Crystal, System, Method, Ground-state Bader charge of Hf [e], "Hf Bader charge (core-hole state, incl. hole charge) [e]", Spread of the Hf 4f7/2 initial-state shifts across like atoms (highest minus lowest) [eV]
hydroxylated (-111) surface of monoclinic HfO₂ with 2.3 terminal and 2.3 bridging OH groups per nm², "surface Hf atom (bonded to 6 O, and to O of the adsorbate; 1.6 Å below the adsorbate-free surface's top heavy atom; one of 2 alike) beside intact adsorbed RuO4, θ = 0.76 nm⁻²", r2SCAN on r2SCAN+rVV10 geometries, 2.66, 2.82, 0.11